Simulation summary

DFT-r2SCAN predicts that a neutral S-on-Te antisite (site 1 of 3) in WMo3S2Te6 (Pmm2) (24-atom cell, from the pure elements) (remark: doubtful: it includes the strain energy of another functional's geometry) has a defect formation enthalpy ΔHf of -1.1 eV. SevenNet-0 (machine-learned potential) predicts that ordered Mg0.375Zn0.625O (Pm, no. 6) has an E_form of -1.9 eV atom⁻¹. DFT-r2SCAN gives a (11-20)-oriented surface of intermetallic Pt3Cu4Al (R3m, no. 160) (6.8 Å thin film) a surface energy of 1.7 J/m². MACE-MPA-0 (machine-learned potential) predicts that intermetallic Pd4Ag5 (I4/mmm, no. 139) has a modulus of rigidity (Hill average) of 39.17 GPa, an E_Hill of 105.3 GPa, an elastic constant C11 of 177.3 GPa, an elastic constant C12 of 62.67 GPa, an elastic constant C13 of 96.83 GPa and an elastic constant C33 of 142.3 GPa.